First-principles data

At the r2SCAN+rVV10 on rev-vdW-DF2 geometries level, an ordered monolayer of the phosphonic acid C2H7O3P (R-PO(OH)2 → RPO3H* + H*, R = ethyl, H* on a surface anion) on uncoated rutile-phase SnO2(110) (areal density 3.11 nm⁻², 2-molecule supercell) (remark: not checked against measurements; sensitive to the slab's thickness; a proton has passed between the heads, so the equation gives their average form) shows a reaction energy per molecule relative to the uncoated surface and gas-phase molecules (negative = favorable) of -3.81 eV. According to ωB97M-V/C-PCM//B3LYP-D4, the aqueous cleavage of the Si-C bond of Si(OH)-CH2 at a corner of the cage Si4(CH2)6, whose other corners bear H (a cluster model of SiC) by water (explicit solvation +3 H2O, pure water, dissociative mechanism) (remark: this method missed its lab check) has a Gibbs free energy barrier at 25 °C (largest rise from the reactants or any preceding minimum) of 216.6 kJ/mol and a log10 of the per-bond transition state theory rate in s⁻¹ at 25 °C in pure H2O of -25.2. According to rev-vdW-DF2, the reaction Si2H6* → 2 SiH3* on Si-terminated PtSi(011) (axes b < a < c) precovered with 17.7 Pt per nm² (1.58 nm² surface supercell) (remark: this method missed its lab check on clean surfaces' barriers; only an estimate, as no saddle converged; a reactant or product has no intact minimum; it binds differently on the clean surface) has a ΔETS relative to the clean surface (gas-phase reference for both) of -0.46 eV. At the r2SCAN+rVV10 level, the band of the Si-O stretch of OH bonded to Si (mixed with the bend of OH bonded to Ge; motion of the slab's own bonds; 4 modes per cell) at the reacting site before the step Ge-O-H* + Hf(NMe2)4 → Ge-O-Hf(NMe2)3* + HNMe2 (earlier: GeCl4 binds at O-H and loses Cl as HCl, then H2O replaces the grafted group's Cl with OH, releasing HCl (three times)) on hydroxylated α-cristobalite SiO2(101) (single silanols, 4.9 OH/nm²) (1.6 nm² supercell) (remark: such values missed their lab check in r2SCAN+rVV10) shows an ω_harm (intensity-weighted mean) of 925 1/cm and a harmonic frequency with H replaced by D of 879 1/cm.